{"compound": "PdNiCu2", "space_group": "R-3m", "system": "(10-10) facet, slab thickness = 6.0 Å", "method": "r2SCAN", "remark": "doubtful", "work function φ [eV]": 4.73}
{"compound": "MgHfBi", "space_group": "I4/mmm", "system": "point defect Mo_{Hf}, substituted fraction x = 1/10", "method": "r2SCAN+SOC", "near-Fermi-level density of states (DOS, window half-width ≈ 0.4 eV) [states/eV per atom]": 0.407}